Calculated properties

compound & system & functional & remark & result \\
\hline
amorphous form of In2O3 & In atom (bonded to 5 O at 2.09 to 2.22 Å), defect-free, quenched sample 5 & DFT (r2SCAN) & such values missed their lab check, which had only other elements; a learned potential made the glass & ¹¹⁵In quadrupolar coupling constant C_Q -156 MHz; η (EFG) 0.61 \\
non-crystalline In–Ga–Zn oxide with [In]:[Ga]:[Zn] = 3:1:1 & In atom (bonded to 6 O at 2.11 to 2.41 Å), defect-free, quenched sample 7 & HSE06 on r²SCAN geometries & such values missed their lab check, which had only other elements; a learned potential made the glass & ¹¹⁵In quadrupolar coupling constant C_Q -208 MHz \\
non-crystalline In–Ga–Zn oxide with [In]:[Ga]:[Zn] = 1:4:1 & In atom (bonded to 5 O; 2.41 Å from the defect) at interstitial H (charge -1; as a hydroxyl; nearest metals Ga at 2.4 Å, In at 2.4 Å, Ga at 2.5 Å, Zn at 2.6 Å and Ga at 2.7 Å) & HSE06 on r²SCAN geometries & such values missed their lab check, which had only other elements; a learned potential made the glass; metals trap two of the electrons, and in HSE06 such forms are almost never as stable as charge +1 & ¹¹⁵In quadrupolar coupling constant C_Q 230 MHz \\
amorphous In-Ga-Zn oxide (In:Ga:Zn = 4:1:1) & In atom (neighbours O at 2.16, 2.22, 2.27, 2.32 and 2.49 Å; H at 1.78 Å; nearest metal Zn at 3.15 Å; 1.78 Å from the defect) at two interstitial H from a split H2 (charge 0; as one H on metal and a hydroxyl; the metals nearest to either H are In at 1.8 Å, In at 2.6 Å, In at 2.6 Å, In at 2.6 Å and In at 2.7 Å) & HSE06 on r²SCAN geometries & such values missed their lab check, which had only other elements; a learned potential made the glass & ¹¹⁵In quadrupolar coupling constant C_Q -371 MHz; η (EFG) 0.35 \\